DFT results

* MgRe$_4$O$_8$ in No. 166: DFT-LDA average DOS within approximately ±0.4 eV of the Fermi level 0.235 states/eV per atom